Simulation summary

compound; space group; functional; remark; highest zone-center phonon [cm⁻¹]
hexagonal BaI2; -; r2SCAN+rVV10; without LO-TO splitting; 112
HoHSe; P-6m2; DFT (r2SCAN); without LO-TO splitting; 1105